Calculated properties

compound, symmetry, system, theory, remark, result, observed
thortveitite-type magnesium diphosphate, -, "(110) surface, film 15.0 angstroms in thickness", HSE06@PBE, -, calculated smallest direct gap 6.872 eV, -
orthorhombic Si3GeSn2, Imm2, "(010) surface, 8.3-Å-thick slab passivated with hydrogen", DFT-r2SCAN, doubtful: it includes the strain energy of another functional's geometry, surface energy relative to the bulk and H2 molecules 0.263 J/m², -
rhombohedral ScFeCl6, R3, "free-standing 2D crystal, 2-layer stack", DFT-PBEsol, -, ionization energy 7.34 eV, -
TiGeSi, P2/c, -, DFT-PBE, -, density of states within about 0.4 eV of the Fermi level 0.370 states/eV per atom, -
Na4OBr2, I4/mmm, "(001) surface, 14.5 Å film", DFT (LDA), -, electron affinity 2.34 eV, -
hexagonal niobium diselenide, P63/mmc, "free-standing 2D crystal, 3-layer stack", PBE+D3(BJ), -, mean distance to the nearest neighbour 2.595 Å; height between the outermost atoms 15.54 Å; mean spacing of the layers 6.077 Å, -
trigonal Ga2AlP3, P3m1, "neutral gallium interstitial (Ga_{i}), supercell size: 36 atoms, reference: pure elements", rSCAN, doubtful: it includes the strain energy of another functional's geometry, defect formation energy 3.38 eV, -
rhombohedral LiSbTe2, R-3m, -, DFT-HSE06, -, calculated band gap 1.01 eV, -
rhombohedral Sb2SeTe2, R3m, "free-standing 2D crystal, 1L", PBE+D3(BJ), doubtful, electron affinity 4.02 eV, -
wurtzite CdS, P63mc, "(10-10) surface, 3.6 Å film", PBE0@PBE, -, electron affinity 3.10 eV, CdS (P63mc): electron affinity = 4.5 eV
monoclinic In5GaAlN7, Cm, "substitutional silicon on the nitrogen site (SiN) (site 2 of 7), on 1 of 21 sublattice sites", DFT-PBE, -, substitution energy 3.04 eV, -
cubic tricobalt tetraoxide, Fd-3m, "neutral nitrogen interstitial defect (N_{i}), 28-atom cell, Co-rich growth conditions", WC, doubtful: it includes the strain energy of another functional's geometry, defect formation energy 2.57 eV, -